Ta4WSi3 in I4/mcm by r2SCAN -> magnetic moment 0.00 μB per atom
La3Ba2As3S2 in I4/mmm, no. 139 by r2SCAN+rVV10 -> magnetic moment 0.00 μB per atom
Pb13Pd4Ca3 in Pm-3n, no. 223 by r2SCAN -> magnetic moment 0.00 μB per atom
Ca3Ge7Si5O27 in P1, no. 1 by HSE06 -> magnetic moment 0.00 μB per atom
TiAl2La2BaO9 in P3c1, no. 158 by r2SCAN -> magnetic moment 0.00 μB per atom
Zn3CdSeS3 in Cm, no. 8 by r2SCAN -> magnetic moment 0.00 μB per atom
monoclinic Cu2GeS3 in Cc, no. 9 by HSEsol -> magnetic moment 0.00 μB per atom
AlNiRh2 in Fm-3m, no. 225 by r2SCAN -> magnetic moment 0.52 μB per atom